DFT results

We ran DFT (r2SCAN) on Ca₅MgGa₆ [Immm] and found that its R at λ = 450 nm is 60 %, its R at λ = 550 nm is 63 %, its R at λ = 633 nm is 70 % and its R at λ = 650 nm is 71 %. We ran DFT (r2SCAN) on FeRhAl₂ [I4/mmm] and found that its R at λ = 450 nm is 44 %, its R at λ = 550 nm is 56 %, its R at λ = 633 nm is 59 % and its R at λ = 650 nm is 60 %. When ordered Hf₀.₇₅Zr₀.₂₅N [P6₃/mmc] is calculated with DFT (r2SCAN), the R at λ = 450 nm is 66 %, the R at λ = 550 nm is 72 %, the R at λ = 633 nm is 76 % and the R at λ = 650 nm is 76 %. When La₂RhAuGa [P2₁/m] is calculated with DFT (r2SCAN), the R at λ = 450 nm is 48 %, the R at λ = 550 nm is 50 %, the R at λ = 633 nm is 52 % and the R at λ = 650 nm is 52 %. We ran DFT (r2SCAN) on Ta₅CrFe₄ [P4/mmm] and found that its R at λ = 450 nm is 56 %, its R at λ = 550 nm is 56 %, its R at λ = 633 nm is 55 % and its R at λ = 650 nm is 55 %. We ran DFT (r2SCAN) on Y₂Ni₄CuGa₃ [P4̄m2] and found that its R at λ = 450 nm is 57 %, its R at λ = 550 nm is 57 %, its R at λ = 633 nm is 58 % and its R at λ = 650 nm is 59 %. We ran r2SCAN+rVV10 on InSb2Se [R3m] and found that its R at λ = 450 nm is 52 %, its R at λ = 550 nm is 54 %, its R at λ = 633 nm is 51 % and its R at λ = 650 nm is 50 %. When VCo₂Zn [P4/mmm] is calculated with DFT (r2SCAN), the R at λ = 450 nm is 58 %, the R at λ = 550 nm is 57 %, the R at λ = 633 nm is 56 % and the R at λ = 650 nm is 57 %. When ZnGaAl [I4mm] is calculated with DFT (r2SCAN), the R at λ = 450 nm is 90 %, the R at λ = 550 nm is 89 %, the R at λ = 633 nm is 86 % and the R at λ = 650 nm is 85 %. We ran DFT (r2SCAN) on TiCoNiGe [I4̄m2] and found that its R at λ = 450 nm is 50 %, its R at λ = 550 nm is 49 %, its R at λ = 633 nm is 51 % and its R at λ = 650 nm is 51 %. When ZrNbSnC [P3̄m1] is calculated with DFT (r2SCAN), the R at λ = 450 nm is 47 %, the R at λ = 550 nm is 46 %, the R at λ = 633 nm is 49 % and the R at λ = 650 nm is 49 %. When Sc4CBr4Cl [C2/m] is calculated with r2SCAN+rVV10, the R at λ = 450 nm is 15 %, the R at λ = 550 nm is 24 %, the R at λ = 633 nm is 31 % and the R at λ = 650 nm is 30 %. When ScHf₂Zn₃ [P4/mmm] is calculated with DFT (r2SCAN), the R at λ = 450 nm is 53 %, the R at λ = 550 nm is 55 %, the R at λ = 633 nm is 54 % and the R at λ = 650 nm is 54 %. We ran r2SCAN+U on YCu₃O₄ [Pm3̄n] and found that its R at λ = 450 nm is 20 %, its R at λ = 550 nm is 15 %, its R at λ = 633 nm is 10 % and its R at λ = 650 nm is 10 %. We ran DFT (r2SCAN) on Ba₂Sr₃InAl₅ [P6̄m2] and found that its R at λ = 450 nm is 48 %, its R at λ = 550 nm is 50 %, its R at λ = 633 nm is 49 % and its R at λ = 650 nm is 50 %. We ran DFT (r2SCAN) on HfTiAuN [Cmcm] and found that its R at λ = 450 nm is 49 %, its R at λ = 550 nm is 51 %, its R at λ = 633 nm is 54 % and its R at λ = 650 nm is 55 %. We ran DFT (r2SCAN) on RhIrIn2 [Pmmm] and found that its R at λ = 450 nm is 44 %, its R at λ = 550 nm is 47 %, its R at λ = 633 nm is 50 % and its R at λ = 650 nm is 51 %. We ran DFT (r2SCAN) on Nb₃CrMn₂ [P4/mmm] and found that its R at λ = 450 nm is 61 %, its R at λ = 550 nm is 61 %, its R at λ = 633 nm is 59 % and its R at λ = 650 nm is 59 %. When Sr₄La₂Sb₃O₂ [I4/mmm] is calculated with r2SCAN+rVV10, the R at λ = 450 nm is 33 %, the R at λ = 550 nm is 32 %, the R at λ = 633 nm is 28 % and the R at λ = 650 nm is 28 %. When Ag₄Au₄Bi [I4/mmm] is calculated with DFT (r2SCAN), the R at λ = 450 nm is 64 %, the R at λ = 550 nm is 71 %, the R at λ = 633 nm is 74 % and the R at λ = 650 nm is 74 %. We ran DFT (r2SCAN) on YZrGa [I4/mmm] and found that its R at λ = 450 nm is 38 %, its R at λ = 550 nm is 45 %, its R at λ = 633 nm is 57 % and its R at λ = 650 nm is 58 %. We ran DFT (r2SCAN) on BaSrAgIn [Amm2] and found that its R at λ = 450 nm is 43 %, its R at λ = 550 nm is 50 %, its R at λ = 633 nm is 54 % and its R at λ = 650 nm is 55 %. When RuIr3Si2 [Pmc21] is calculated with DFT (r2SCAN), the R at λ = 450 nm is 53 %, the R at λ = 550 nm is 54 %, the R at λ = 633 nm is 55 % and the R at λ = 650 nm is 56 %. We ran r2SCAN+rVV10 on SrSnBi₂ [P4/mmm] and found that its R at λ = 450 nm is 72 %, its R at λ = 550 nm is 77 %, its R at λ = 633 nm is 78 % and its R at λ = 650 nm is 79 %.